binary-encounter-Bethe (BEB) theory on Hartree-Fock orbitals with an ωB97M-V threshold run on gaseous C2F4, name: tetrafluoroethylene (remark: not checked against measurements) finished: total electron-impact ionization cross section at 100 eV = 6.60 Å², total electron-impact ionization cross section at 200 eV = 6.19 Å², total electron-impact ionization cross section at 500 eV = 4.16 Å², total electron-impact ionization cross section at 1000 eV = 2.67 Å²
binary-encounter-Bethe (BEB) theory on Hartree-Fock orbitals with an ωB97M-V threshold run on gaseous HfCl4(SMe2), name: tetrachloro(dimethyl sulfide)hafnium (remark: not checked against measurements; Hartree-Fock's electronic state may differ from DFT's) finished: total electron-impact ionization cross section at 100 eV = 23.4 Å², total electron-impact ionization cross section at 200 eV = 18.3 Å², total electron-impact ionization cross section at 500 eV = 10.6 Å², total electron-impact ionization cross section at 1000 eV = 6.36 Å²